{"formula": "Tl3AgMo2O8", "sg": "P-3m1", "xc": "r2SCAN shifted to the HSE06 gap", "photon energy hν at the 1 per micron onset of direct absorption [eV]": 4.43, "theoretical E_onset − Eg [eV]": 0.24, "photon energy hν at the 10 per micron onset of direct absorption [eV]": 4.52, "direct optical absorption coefficient α at λ = 589 nm [per μm]": 0.00, "ideal solar cell efficiency η (thickness L = 0.5 μm, direct absorption) [%]": 0.0}
{"formula": "Ti4TaIn3", "sg": "I4/mmm", "xc": "r²SCAN", "bulk modulus [GPa]": 120}
{"formula": "La3CoZn", "sg": "C2/m", "xc": "r²SCAN", "main component Vzz of the EFG tensor at Co [×10²¹ V/m²]": -9.33, "Co-site field-gradient asymmetry parameter": 0.40, "unsigned quadrupole coupling constant (QCC) of Co [MHz]": 94.8, "highest Co NQR frequency [MHz]": 20.0, "main component Vzz of the EFG tensor at Zn [×10²¹ V/m²]": 2.25, "Zn-site field-gradient asymmetry parameter": 0.28}
{"formula": "La2MgSnO6", "sg": "R-3", "xc": "r²SCAN", "energy above the convex hull [meV per atom]": 15, "cohesive energy [eV/atom]": 6.05, "volumetric mass density [g/cm3]": 6.66, "formation energy per atom including spin-orbit coupling [eV/atom]": -3.059}
{"formula": "LiFeAs", "sg": "P4/nmm", "xc": "r²SCAN", "largest local spin moment inside an integration sphere [μ_B]": 2.82}
{"formula": "Ba3In2(HPO3)6", "sg": "R-3", "xc": "r²SCAN", "hole effective mass in the ab plane [m0]": 5.0, "hole effective mass along [001] [m0]": 3.5}
{"formula": "ZrRuB4", "sg": "Cmmm", "xc": "r²SCAN", "mean Bader effective charge QB of Zr [e]": 1.91, "mean Bader effective charge QB of Ru [e]": -0.05, "mean Bader effective charge QB of B [e]": -0.47}
{"formula": "C10H12N4O5S", "sg": "P1", "xc": "r2SCAN+rVV10", "main component Vzz of the EFG tensor at S [×10²¹ V/m²]": -18.9, "S-site field-gradient asymmetry parameter": 0.96, "unsigned quadrupole coupling constant (QCC) of S [MHz]": 31.8, "highest S NQR frequency [MHz]": 18.2}
{"formula": "Ca2Rh3CuAs4", "sg": "P-4m2", "xc": "r²SCAN", "mean atoms-in-molecules (AIM) basin volume for Ca [Å³]": 13.6, "mean atoms-in-molecules (AIM) basin volume for Rh [Å³]": 19.7, "mean atoms-in-molecules (AIM) basin volume for Cu [Å³]": 14.4, "mean atoms-in-molecules (AIM) basin volume for As [Å³]": 19.9}
{"formula": "Sc2Ir3Ga", "sg": "P63/mmc", "xc": "r²SCAN", "imaginary part of the dielectric constant due to interband transitions at 0.5 eV": 83, "imaginary part of the dielectric constant due to interband transitions at 0.75 eV": 55, "imaginary part of the dielectric constant due to interband transitions at 1 eV": 45, "imaginary part of the dielectric constant due to interband transitions at 1.25 eV": 46, "imaginary part of the dielectric constant due to interband transitions at 1.5 eV": 27, "imaginary part of the dielectric constant due to interband transitions at 2 eV": 19}
{"formula": "Ca2Ni3PtSn4", "sg": "P-4m2", "xc": "r²SCAN", "mean Bader effective charge QB of Ca [e]": 1.43, "mean Bader effective charge QB of Ni [e]": -0.57, "mean Bader effective charge QB of Pt [e]": -1.24, "mean Bader effective charge QB of Sn [e]": 0.02}
{"formula": "PuBrCl", "sg": "P3m1", "xc": "r2SCAN+rVV10", "main component Vzz of the EFG tensor at Br [×10²¹ V/m²]": 3.70, "Br-site field-gradient asymmetry parameter": 0.00, "unsigned quadrupole coupling constant (QCC) of Br [MHz]": 27.6, "highest Br NQR frequency [MHz]": 13.8, "main component Vzz of the EFG tensor at Cl [×10²¹ V/m²]": 0.41, "Cl-site field-gradient asymmetry parameter": 0.00}